Simulation summary

1. clean monoclinic HfO2(001) surface, etch step *HfBr2 + HBr(g) → *HfBr2-Br + H (on 1 O), where Br is shared with Hf (HBr splitting its H-Br bond; once the site has reacted with 2 HBr), 1.06 nm² surface cell: rev-vdW-DF2//r2SCAN+rVV10 (remark: not checked against measurements; other bonds change too; the product isn't quite the equation's; the surface is metastable, as it has a lower form) reverse activation barrier, Ea,rev 0.98 eV
2. OH-terminated α-cristobalite SiO2(101) with 4.9 OH nm⁻² as single silanols, reaction O-SiMe2Cl* + NH3 → O-SiMe2(NH2)* + HCl (co-reactant's ligand exchange; following O-H* + SiMe2Cl2 → O-SiMe2Cl* + HCl; the grafted Si is bonded to one O of the surface), 1.63 nm² supercell: rev-vdW-DF2//r2SCAN+rVV10 (remark: r2SCAN+rVV10 missed its lab check on barriers; a higher saddle may lie on the way) activation energy from the adsorbed state 0.80 eV, energy of the transition state with respect to the infinitely separated reactants 0.12 eV, reverse reaction barrier, measured from an intermediate 0.65 eV, overall barrier height including desorption, max(Ej − Ei) over all states i and later states j 1.01 eV